DFT results

InY2Zn2 in Cmmm | r2SCAN | first-neighbor distance r(Zn–Zn) 2.54 Å | first-neighbor distance r(Zn–In) 2.87 Å | first-neighbor distance r(Y–Zn) 3.01 Å
FeLa6Ni2 in P2_1/c | r2SCAN | first-neighbor distance r(La–Fe) 2.58 Å | first-neighbor distance r(La–Ni) 2.81 Å
CsAlF4 in I4/mcm | r2SCAN | first-neighbor distance r(Al–F) 1.75 Å | first-neighbor distance r(Cs–F) 2.77 Å
Mn2Fe3V(PO4)6 in R3 | r²SCAN+U | first-neighbor distance r(P–O) 1.50 Å | first-neighbor distance r(V–O) 1.80 Å | first-neighbor distance r(Fe–O) 1.91 Å | first-neighbor distance r(Mn–O) 2.19 Å
FIK in I4/mmm | r²SCAN+rVV10 | first-neighbor distance r(K–F) 2.55 Å | first-neighbor distance r(I–F) 2.61 Å
BiPSr3 in Pnma | r²SCAN+rVV10 | first-neighbor distance r(Sr–P) 2.96 Å | first-neighbor distance r(Sr–Bi) 3.37 Å
CrMoNiRh in Pmmm | r2SCAN | first-neighbor distance r(Mo–Cr) 2.61 Å | first-neighbor distance r(Ni–Rh) 2.61 Å
C27H28AsI2PPd in P1 | r²SCAN+rVV10 | first-neighbor distance r(H–I) 2.67 Å
AlTi in I4_1/amd | r2SCAN | first-neighbor distance r(Ti–Al) 2.72 Å
FeO12P3SnSr in R-3 | r²SCAN+U | first-neighbor distance r(P–O) 1.52 Å | first-neighbor distance r(Fe–O) 1.98 Å | first-neighbor distance r(Sn–O) 2.00 Å | first-neighbor distance r(Sr–O) 2.55 Å
Ga2Hf2Sc in P4/mbm | r2SCAN | first-neighbor distance r(Ga–Ga) 2.52 Å | first-neighbor distance r(Hf–Ga) 2.78 Å | first-neighbor distance r(Sc–Ga) 2.85 Å
O7SeTeZn2 in P2_1 | r2SCAN | first-neighbor distance r(Se–O) 1.64 Å | first-neighbor distance r(Te–O) 1.88 Å | first-neighbor distance r(Zn–O) 1.92 Å
NbNi6Sb in Pmm2 | r2SCAN | first-neighbor distance r(Ni–Ni) 2.51 Å | first-neighbor distance r(Nb–Ni) 2.57 Å | first-neighbor distance r(Ni–Sb) 2.58 Å
In4SnGeS8 in R3m | r²SCAN+rVV10 | first-neighbor distance r(Ge–S) 2.41 Å | first-neighbor distance r(In–S) 2.50 Å | first-neighbor distance r(Sn–S) 2.81 Å
AgAl4Ga3Sr2 in P-4m2 | r2SCAN | first-neighbor distance r(Ga–Al) 2.59 Å | first-neighbor distance r(Ag–Al) 2.62 Å | first-neighbor distance r(Sr–Ga) 3.33 Å
Cl3CsInTl in C2/m | r²SCAN+rVV10 | first-neighbor distance r(In–Cl) 2.76 Å | first-neighbor distance r(Tl–Cl) 2.91 Å | first-neighbor distance r(Cs–Cl) 3.36 Å
CoCu2Sc2 in I4/mmm | r2SCAN | first-neighbor distance r(Cu–Cu) 2.55 Å | first-neighbor distance r(Sc–Co) 2.72 Å
Sc4RuIr in P4/mmm | r2SCAN | first-neighbor distance r(Sc–Ru) 2.73 Å | first-neighbor distance r(Sc–Ir) 2.77 Å
La3N5Nb2Se2 in I4/mmm | r2SCAN | first-neighbor distance r(Nb–N) 1.95 Å | first-neighbor distance r(La–N) 2.68 Å | first-neighbor distance r(Nb–Se) 2.91 Å
Al3Ca2Cu7 in P2/m | r2SCAN | first-neighbor distance r(Cu–Al) 2.50 Å | first-neighbor distance r(Cu–Cu) 2.52 Å | first-neighbor distance r(Ca–Cu) 2.93 Å
FeMoNi2 in I4/mmm | r2SCAN | first-neighbor distance r(Mo–Fe) 2.56 Å | first-neighbor distance r(Ni–Ni) 2.56 Å
HgO6PuRu in C2/c | r²SCAN+U | first-neighbor distance r(Ru–O) 1.93 Å | first-neighbor distance r(Pu–O) 2.10 Å | first-neighbor distance r(Hg–O) 2.11 Å
Cr2CsO8Pd in P-3 | r2SCAN | first-neighbor distance r(Cr–O) 1.61 Å | first-neighbor distance r(Pd–O) 2.04 Å | first-neighbor distance r(Cs–O) 3.12 Å
Al3Y2Zn5 in P-4m2 | r2SCAN | first-neighbor distance r(Zn–Al) 2.40 Å | first-neighbor distance r(Zn–Zn) 2.47 Å | first-neighbor distance r(Al–Al) 2.59 Å | first-neighbor distance r(Y–Al) 3.16 Å